Computed values

We ran DFT-PBEsol on NbZrCAs [P-3m1, trigonal] (P-3m1 site ordering, fraction of unlike pairs = 15%) (remark: doubtful) and found that its total energy minus that of the P-3m1 configuration in which 10% of pairs are unlike is 29.35 meV atom⁻¹.